compound, symmetry, system, functional, remark, result
"erbium-doped ZrO2 in the polar Pca2_1 phase, Er on 6.25% of cation sites with compensating V_O on 1.56% of O sites", -, "(111) thin film under -2% biaxial strain, one quasirandom Zr30Er2O63 supercell", HSE06 on r²SCAN+rVV10 geometries, not checked against measurements; 4f levels left out, theoretical Eg (counting any defect levels) 4.79 eV
"scandium-doped HfO2 in the polar Pca2_1 phase, Sc on 12.5% of cation sites with compensating V_O on 3.12% of O sites", -, "zero external stress, single Hf28Sc4O62 SQS cell, concerted ferroelectric switching via tetragonal geometry", HSE06 on r²SCAN+rVV10 geometries, -, theoretical Eg (at the transition state) 5.55 eV
NaCl-type Al0.67Sc0.33N with zinc substituting for 12.5% of the cations and charge-balancing vacancies at 4.17% of the nitrogen positions, -, "relaxed lattice parameters and positions (zero stress), one Al26Sc16Zn6N46 SQS, no configurational averaging", HSE06 on r²SCAN+rVV10 geometries, this method missed its lab check, theoretical Eg (counting any defect levels) 1.91 eV
non-polar orthorhombic (Pbcn) HfO2, -, "clamped to the polar phase's (001) plane at 0% biaxial strain, in its own lowest orientation", HSE06 on r²SCAN+rVV10 geometries, not checked against measurements, theoretical Eg 6.45 eV
Ti-substituted HfO2 with the tetragonal P42/nmc structure and an Ti cation fraction of 12.5%, -, "coherent with the (001) plane of the polar phase at 0% biaxial strain, in its own most stable orientation, one SQS supercell (Hf28Ti4O64)", HSE06 on r²SCAN+rVV10 geometries, "not checked against measurements; the tetragonal cell is distorted, and is tetragonal only on average", theoretical Eg (counting any defect levels) 4.96 eV
wurtzite AlN doped with 41.7% Gd on the cation sites, -, "relaxed lattice parameters and positions (zero stress), one Al28Gd20N48 SQS, no configurational averaging", HSE06 on r²SCAN+rVV10 geometries, this method missed its lab check; 4f levels left out, theoretical Eg (counting any defect levels) 3.33 eV
wurtzite Al0.67Sc0.33N with Ga on 16.7% of the cation sites, -, "stress-free, one quasi-random Al24Sc16Ga8N48 cell", PBEsol, the same calculation in HSE06 missed its lab check, theoretical Eg (counting any defect levels) 3.23 eV
"o-HfO2:Zr (Pca2₁, 25% of cations) with the dopants filling successive neighbouring cation planes stacked along [010]", -, Hf24Zr8O64 cell at its equilibrium lattice parameters, LDA, -, theoretical Eg (counting any defect levels) 4.15 eV
scandium-doped tetragonal ZrO2 (space group P42/nmc) with Sc on 6.25% of its cation sites and compensating vacancies on 1.56% of its O sites, -, "coherent with the (001) plane of the polar phase at -2% biaxial strain, in its own most stable orientation, one SQS supercell (Zr30Sc2O63)", PBEsol, not checked against measurements, theoretical Eg (counting any defect levels) 3.88 eV
antipolar o-HfO2 (Pbca) with 3.12% Ca cation substitution compensated by 1.56% vacancies on the O sublattice, -, "coherent with the (111) plane of the polar phase at +2% biaxial strain, in its own most stable orientation, one SQS supercell (Hf31CaO63)", r2SCAN, not checked against measurements, theoretical Eg (counting any defect levels) 4.70 eV
"gallium-doped TiO2 in the rutile phase (3 Ga replacing Ti, 1 Ga interstitial, 12-f.u. cell)", -, "most stable of the configurations tested, unstressed, P1 space group", LDA, not checked against measurements; the rutile cell can't hold a distortion that may lower it, theoretical Eg 2.09 eV
"non-polar orthorhombic (Pbcn) HfO2 with Zr on 75% of the cation sites, with the dopants filling adjacent cation planes in turn, normal to the polar phase's c axis", -, Zr24Hf8O64 cell at its equilibrium lattice parameters, HSE06 on r²SCAN+rVV10 geometries, -, theoretical Eg (counting any defect levels) 6.24 eV
sub-stoichiometric tetragonal ZrO2 (P42/nmc) with 1.56% uncompensated vacancies on O sites, -, "Zr32O63 supercell in its lowest-energy orientation, clamped to the +2% biaxially strained (111) plane of the polar phase", PBEsol, not checked against measurements, theoretical Eg (counting any defect levels) 1.31 eV
"barium-doped HfO2 in the polar Pca2_1 phase, Ba on 3.12% of cation sites with compensating V_O on 1.56% of O sites", -, "(111) film with εxx = εyy = -1% in the film plane, one Hf31BaO63 SQS supercell, homogeneous reversal, former spacer layers carrying the polarization afterwards and former polar layers acting as spacers", HSE06 on r²SCAN+rVV10 geometries, the band's highest image may be no saddle, theoretical Eg (at the transition state) 5.74 eV
tetragonal (P42/nmc) ZrO2 with La on 3.12% of the cation sites and Ta on 3.12% of the cation sites, -, "stress-free, one quasi-random Zr30LaTaO64 cell", PBEsol, not checked against measurements, theoretical Eg (counting any defect levels) 3.88 eV
"TiO2:Zr (rutile, 1 Zr_Ti in 8 f.u.)", -, "coherently strained (110) film, biaxial ε∥ = 0%, C2/m symmetry", HSE06 on r²SCAN+rVV10 geometries, not checked against measurements; for one orientation of the dopants, theoretical Eg 3.53 eV
antipolar o-ZrO2 (Pbca) with 6.25% Be cation substitution compensated by 3.12% vacancies on the O sublattice, -, "relaxed lattice parameters and positions (zero stress), one Zr30Be2O62 SQS, no configurational averaging", HSE06 on r²SCAN+rVV10 geometries, not checked against measurements, theoretical Eg (counting any defect levels) 5.22 eV
wurtzite GaN doped with 25% Sc on the cation sites, -, "(0001) thin film under -2% biaxial strain, one quasirandom Ga36Sc12N48 supercell", HSE06 on r²SCAN+rVV10 geometries, this method missed its lab check, theoretical Eg (counting any defect levels) 3.89 eV
orthorhombic LaInO3, Pnma, -, HSE06 on r²SCAN+rVV10 geometries, -, theoretical Eg 4.40 eV
"HfO2:(Ga,Ta) in the polar Pca2₁ phase, on 12.5% and 12.5% of cation sites respectively", -, "relaxed lattice parameters and positions (zero stress), one Hf24Ga4Ta4O64 SQS, no configurational averaging", PBEsol, not checked against measurements, theoretical Eg (counting any defect levels) 3.57 eV
polar orthorhombic (Pca21) HfO2 with N on 1.56% of the anion sites and F on 1.56% of the anion sites, -, Hf32O62NF cell at its equilibrium lattice parameters, LDA, not checked against measurements, theoretical Eg (counting any defect levels) 4.04 eV
rock salt ZnO with Cd on 16.7% of the cation sites, -, "stress-free, one quasi-random Zn40Cd8O48 cell", PBEsol, the same calculation in HSE06 missed its lab check, theoretical Eg (counting any defect levels) 0.36 eV
"Ti-substituted HfO2 (monoclinic, P21/c) with a Ti cation fraction of 6.25%", -, "coherent with the (001) plane of the polar phase at +2% biaxial strain, in its own most stable orientation, one SQS supercell (Hf30Ti2O64)", LDA, not checked against measurements, theoretical Eg (counting any defect levels) 2.95 eV
4 ML WSe2 with layer sequence (AbA)(BcB)(CaC)(BcB), -, "bottom-up stacking notation, uppercase anions", rev-vdW-DF2, not checked against measurements, theoretical Eg 1.09 eV